Computed values

At the r²SCAN level, Re3 Sc1 Si8 in P4/mmm, No. 123 shows a magnetic moment per atom of 0.00 μB/atom.
At the r²SCAN level, F4 Na1 Y1 in P3, No. 143 shows a V/N of 12.0 Å3/atom.